Calculated properties

Cu at the symmetric tilt GB in hcp Ru with boundary plane (10-11) and tilt axis [1-210] (substituting for Ru, 2.53 solute atoms per nm²) was studied in PBEsol + Landauer transport (remark: the same calculation in r2SCAN missed its lab check on pure metals' clean boundaries; may not be converged), where its segregation-induced change in GB specific resistance equals 0.195 fΩ m², its ASR (area-specific resistance) equals 0.478 fΩ m², its average probability of electron reflection equals 43.6 % and its Landauer G/A equals 0.9110 ×10¹⁵ S/m².
Ti at the [1-10]-tilt Σ11 (113) symmetric grain boundary in fcc Cu (substituting for Cu, 4.72 solute atoms per nm²) was studied in LAK + Landauer transport (remark: the same calculation in r2SCAN missed its lab check on pure metals' clean boundaries; may not be converged), where its segregation-induced change in GB specific resistance equals 0.695 fΩ m², its ASR (area-specific resistance) equals 0.762 fΩ m², its average probability of electron reflection equals 46.3 % and its Landauer G/A equals 0.6077 ×10¹⁵ S/m².
O at the Σ5 (310)[001] symmetric tilt grain boundary in bcc Mo (interstitial, 6.37 solute atoms per nm²) was studied in r2SCAN + Landauer transport (remark: this method missed its lab check on pure metals' clean boundaries), where its segregation-induced change in GB specific resistance equals 0.338 fΩ m², its ASR (area-specific resistance) equals 1.00 fΩ m², its average probability of electron reflection equals 55.2 % and its Landauer G/A equals 0.5500 ×10¹⁵ S/m².
Within LAK + Landauer transport, NiAl (CsCl structure) Σ3 (111)[1-10] STGB containing S substituted for Al (1.76 solute atoms per nm²) (remark: the same calculation in r2SCAN missed its lab check on pure metals' clean boundaries; may not be converged) is found to have a segregation-induced change in GB specific resistance of 0.196 fΩ m², an ASR (area-specific resistance) of 0.913 fΩ m², an average probability of electron reflection of 49.6 % and a Landauer G/A of 0.5433 ×10¹⁵ S/m².
Within LAK + Landauer transport, Ti at the Σ9 (221)[1-10] symmetric tilt grain boundary in fcc Rh (substituting for Rh, 4.62 solute atoms per nm²) (remark: the same calculation in r2SCAN missed its lab check on pure metals' clean boundaries; may not be converged) is found to have a segregation-induced change in GB specific resistance of 0.233 fΩ m², an ASR (area-specific resistance) of 0.630 fΩ m², an average probability of electron reflection of 58.9 % and a Landauer G/A of 0.9355 ×10¹⁵ S/m².